Simulation summary

Task: estimate the HLE17 result for the neutral V_Cu defect (site 3 of 5) in NiCu5 [Amm2] (periodic cell with 36 atoms).
Answer: density of states within about 0.4 eV of the Fermi level 0.358 states/eV per atom

Q: What does rVV10 give for TaNi2Te3 [P21/m]?
A: The energy of formation is -0.28 eV/atom.

Task: estimate the PBEsol result for the neutral V_S defect (site 1 of 2) in Ge7S2Se4Te [Cm] (periodic cell with 42 atoms).
Answer: mean outward shift of the defect site's first shell of neighbours -0.120 Å and largest shift of a host atom 0.432 Å

Task: estimate the HSE06 result for the In_Bi defect in Sr4GaBi [C2/c] (site fraction 1/4).
Answer: density of states within about 0.4 eV of the Fermi level 0.537 states/eV per atom